Calculated properties

| Formula | Method | Remark | Thermodynamic threshold energy at 0 K [eV] |
|---|---|---|---|
| the gas-phase dissociative ionization e⁻ + Rh(O2CH)2 → Rh(O2CH) + O2CH⁺ (rearranged) + 2 e⁻ | PBE0-D3(BJ)//ωB97X-D3(BJ) | not checked against measurements | 11.49 |
| the gas-phase dissociative ionization e⁻ + SeBr4 → SeBr3 + Br⁺ + 2 e⁻ | r2SCAN-D4//ωB97X-D3(BJ) | not checked against measurements | 13.09 |